Calculated properties

1. O vacancy with added H near the amorphous HfO2/amorphous In3GaZn2O8 interface, distance from interface 1 into the amorphous In3GaZn2O8: 1.2 Å: hybrid DFT (HSE06) (remark: one site in one model; the defect moves or rebonds away from this site; a lower structure may be missing; the passivant doesn't stay bonded at the defect; not checked against measurements) binding energy (positive if bound) relative to interstitial H 6.3 Å into the amorphous In3GaZn2O8 (Fermi level at mid-gap of amorphous In3GaZn2O8) -1.96 eV, binding energy (positive if bound) relative to interstitial H 6.3 Å into the amorphous In3GaZn2O8 (Fermi level at the CBM of amorphous In3GaZn2O8) 0.05 eV